First-principles data

Ti₂AlC(0001) deposited on SrS₂(100)
functional: r2SCAN+rVV10
shortest distance across: 2.27 Å
interface dipole: 0.27 eV